DFT results

tetragonal Co2 Ge2 Zr1 in I4/mmm, #139, (100) face, 3.8-Å-thick slab by DFT (PBEsol) → work function φ 4.5 eV
Sc3RuAl3Sn2 in P-62m, (10-10) surface, 18.0 Å film by hybrid DFT (HSE06) → density of electronic states g(E) within roughly 0.2 eV on either side of the Fermi level 0.212 states/eV per atom
orthorhombic Pd1 V1 in Pnma, #62 by vdW-DF3-opt2 → density of electronic states g(E) within roughly 0.4 eV on either side of the Fermi level 1.294 states/eV per atom
Pd3Al in I4/mcm, Pb substituting for Al, 1 in 8 by r2SCAN+SOC → density of electronic states g(E) within roughly 0.4 eV on either side of the Fermi level 0.510 states/eV per atom
monoclinic O4 Sc1 Y1 in Cm, #8 by r2SCAN-L → optical transition energy (median) 8.224 eV
chalcopyrite BeCN₂ in I-42d, #122 by HSE06+BSE → refractive index n at 589 nm with electron-hole interaction 2.195
tetragonal Fe6 Ni4 Pd1 Pt1 in P4mm, #99, substitutional Ag on the Ni site (AgNi) (site 1 of 4), 12.5% Ag-doped by DFT (PBEsol) → density of electronic states g(E) within roughly 0.4 eV on either side of the Fermi level 0.798 states/eV per atom, spin polarization around the Fermi energy -47.47 %, total spin magnetic moment of the cell 38.38 Bohr magnetons, largest on-site spin moment 2.789 Bohr magnetons
tetragonal Pd2 Sb2 Sr1 in P4/nmm, #129, (100) face, 9.3-Å-thick slab by optB88-vdW → density of electronic states g(E) within roughly 0.2 eV on either side of the Fermi level 0.481 states/eV per atom
tetragonal Al4 Ga2 Pd1 Y1 in P4/mmm, #123 by optB88-vdW → density of electronic states g(E) within roughly 0.4 eV on either side of the Fermi level 0.222 states/eV per atom
orthorhombic As5 B4 Ga1 in Imm2, #44, (100) face, 5.2-Å-thick slab by HISS → conduction band minimum below the vacuum level 5.4 eV
As2 La1 Zn1, (100) slab, roughly 8 angstroms thick, using the ordered phase's crystallographic axes, outermost zinc atoms replaced by silver by mBEEF → work function φ 3.7 eV
monoclinic Ba1 In2 O4 in P2₁/m, #11, substitutional Si on the In site (SiIn) (site 1 of 2), substitution level 1/8 by DFT (PBEsol) → substitutional energy -0.9 eV
tetragonal Ge1 Ta2 in I4/mcm, #140, substitutional Sn on the Ge site (SnGe), 25% Sn-doped by hybrid DFT (HSE06) → density of electronic states g(E) within roughly 0.4 eV on either side of the Fermi level 0.467 states/eV per atom
rhombohedral B2 O6 Pb1 Zr1 in R-3, #148, neutral vacancy on the B sublattice (VB), 30-site supercell by hybrid DFT (HSE06) → calculated largest energy gap near the Fermi level 3.216 eV, calculated HOMO-LUMO gap 0.970 eV, total spin magnetic moment of the cell 1 Bohr magnetons, largest on-site spin moment 0.268 Bohr magnetons
CaLa9Y2 in P4/mmm, neutral La vacancy (site 4 of 4), 24-atom cell, from the pure elements by TM (remark: doubtful: it includes the strain energy of another functional's geometry) → energy of formation 1.9 eV
ordered W₀.₅Mo₀.₅S₂, nanosheet by DFT (PBEsol) → ionization energy 5.8 eV